At the GGA-PBE level, CuMnV2Te7 in C2, monoclinic shows an electronic density of states near the Fermi level (within about 0.4 eV) of 0.629 states/eV per atom, a spin polarization near the Fermi level of 5.79 % and a maximum local spin moment of 3.364 μB.

At the RPBE level, Ti2NbVO8 in Cmm2, orthorhombic (under 6 GPa) shows an electronic density of states near the Fermi level (within about 0.4 eV) of 0.376 states/eV per atom, a spin polarization near the Fermi level of 77.91 % and a maximum local spin moment of 1.448 μB.

According to GGA-PBEsol, ordered Sn0.5625Si0.4375 in Cmm2, orthorhombic ((001) biaxial strain, ε = -1.6%) has an electronic density of states near the Fermi level (within about 0.4 eV) of 0.093 states/eV per atom, an elastic strain energy of 4.663 meV/atom and an avg. in-plane stress (+ = tension) of -1.612 GPa.

According to WC, RuCu9Al2 in P-3m1, trigonal (under 10 GPa) has an electronic density of states near the Fermi level (within about 0.4 eV) of 0.458 states/eV per atom.